DFT results

According to r2SCAN, an O atom (neighbours Ga at 1.86 Å (which has 4 O), Ga at 1.93 Å (5 O), Ga at 1.95 Å (3 O); 4.97 Å from the defect) at an O vacancy (charge +1; the missing O was bonded to 1 In and 2 Ga; nearest metals Ga at 1.7 Å, In at 1.9 Å, Ga at 2.3 Å, In at 2.7 Å and Ga at 3.5 Å) in indium gallium oxide (amorphous, 1 In per 2 Ga) (remark: a learned potential made the glass; this form is never the stable one in HSE06) has a spin-up minus spin-down s-electron count in the atomic PAW sphere of 0.007 electrons and an α minus β p-electron population in the atom's PAW sphere of 0.053 electrons.
According to r2SCAN, an O atom (neighbours Ga at 1.84 Å (which has 4 O), In at 2.17 Å (5 O), In at 2.27 Å (4 O); 3.09 Å from the defect) at an O vacancy (charge +1; the missing O was bonded to 3 In and 1 Ga; nearest metals In at 2.0 Å, In at 2.3 Å, In at 2.5 Å, Ga at 2.7 Å and Zn at 3.5 Å) in low-density non-crystalline InGaZnO$_{4}$ (mass density 4.75 g/cm³) (remark: a learned potential made the glass; this form is never the stable one in HSE06) has a spin-up minus spin-down s-electron count in the atomic PAW sphere of 0.010 electrons and an α minus β p-electron population in the atom's PAW sphere of 0.055 electrons.